Simulation summary

According to HISS, a (001)-oriented surface of YMoO3 (yttrium molybdenum oxide) [Pnma, no. 62] (10.4 Å slab) (remark: not the ground state; doubtful: it includes the strain energy of another functional's geometry) has a surface energy of 1.71 J m-2. At the r²SCAN+SOC level, the (110) ordered Hf0.5Zr2.5In2 surface [P4/mmm, no. 123] (6.6 Å slab) (remark: doubtful: it includes the strain energy of another functional's geometry) shows a surface energy of 1.47 J m-2. At the PET-OMAD-S (machine-learned potential) level, a (100)-oriented surface of BaAu2BiSb (barium gold bismuth antimonide) [P4/nmm, no. 129] (4.9 Å slab) shows a surface energy of 0.49 J m-2. At the r²SCAN level, the (010) surface of Co4PdNi3 [C2/m] (5.0 Å film) shows a surface energy of 2.27 J m-2. According to vdW-DF2, a (101)-oriented surface of SrRuZnP (strontium ruthenium zinc phosphide) [P4/nmm, no. 129] (11.1 Å slab) (remark: doubtful: it includes the strain energy of another functional's geometry) has a surface energy of 0.83 J m-2. According to r²SCAN+rVV10, a (010)-oriented surface of CoNiSi2 (cobalt nickel silicide) [Pmc21, no. 26] (5.8 Å slab) (remark: doubtful: it includes the strain energy of another functional's geometry) has a surface energy of 3.52 J m-2. According to PBEsol, a (001)-oriented surface of Mn2Ge (manganese germanide) [I4/mmm, no. 139] (12.3 Å slab) has a surface energy of 1.09 J m-2. According to WC, the (11-20) intermetallic RuNi2Cu2 surface [R-3m, no. 166] (6.4 Å slab) (remark: doubtful: it includes the strain energy of another functional's geometry) has a surface energy of 2.67 J m-2. According to rMS-RPBEl, the (10-10) surface of BaMgAu [P-62m] (21.0 Å film) (remark: doubtful: it includes the strain energy of another functional's geometry) has a surface energy of 0.51 J m-2. At the PET-OMat-S (machine-learned potential) level, the (001) lambda-MnO2 surface (6.0 Å slab) (remark: not the ground state) shows a surface energy of 1.02 J m-2. At the vdW-DF level, the (10-10) surface of LaScPd2Ga2 [P-3m1] (7.7 Å film) (remark: doubtful: it includes the strain energy of another functional's geometry) shows a surface energy of 1.22 J m-2. At the PBEsol level, the (110) intermetallic MgZrPdZn surface [F-43m, no. 216] (13.7 Å slab) shows a surface energy of 1.58 J m-2. According to PBEsol, the (11-20) SrRhO6I surface [P312, no. 149] (5.2 Å slab) has a surface energy of 0.76 J m-2. At the r²SCAN level, a (110)-oriented surface of CaGaI3 (calcium gallium iodide) [C2/m, no. 12] (19.4 Å slab) shows a surface energy of 0.18 J m-2. At the PBEsol level, the (010) surface of WGeAs [C2/m] (4.9 Å film) shows a surface energy of 1.82 J m-2. According to r²SCAN+D3(BJ)-ATM+SOC, the (110) intermetallic WPd4Au surface [Pmmm, no. 47] (6.8 Å slab) (remark: doubtful: it includes the strain energy of another functional's geometry) has a surface energy of 1.91 J m-2. At the PET-OMat-S (machine-learned potential) level, a (11-20)-oriented surface of Ba2NiP (barium nickel phosphide) [R3m, no. 160] (8.2 Å slab) shows a surface energy of 0.37 J m-2. According to MACE-MPA-0+D3(BJ) (machine-learned potential), the (010) double perovskite Ca2ScOsO6 surface (5.6 Å slab) (remark: not the ground state) has a surface energy of 1.68 J m-2. According to PBEsol+SOC, the (100) intermetallic CoPt3Ni2 surface [C2/m, no. 12] (6.5 Å slab) (remark: doubtful: it includes the strain energy of another functional's geometry) has a surface energy of 1.95 J m-2. According to PBEsol+D3, a (10-11)-oriented surface of MgZn2N2 (magnesium zinc nitride) [P-3m1, no. 164] (12.8 Å slab) (remark: doubtful: it includes the strain energy of another functional's geometry) has a surface energy of 1.81 J m-2. According to PET-MAD-S 1.6 (machine-learned potential), the (010) PbSnSTe surface [P21/m, no. 11] (4.3 Å slab) has a surface energy of 0.18 J m-2. At the r²SCAN level, the (010) PtPdTe2Se2 surface [P21/c, no. 14] (9.8 Å slab) shows a surface energy of 0.35 J m-2. At the r²SCAN level, a (11-20)-oriented surface of SrAu6Si (strontium gold silicide) [R-3m, no. 166] (10.1 Å slab) shows a surface energy of 0.92 J m-2. At the r²SCAN level, the (001) intermetallic Au8InSn2 surface [C2/m, no. 12] (12.9 Å slab) (remark: doubtful: it includes the strain energy of another functional's geometry) shows a surface energy of 0.40 J m-2.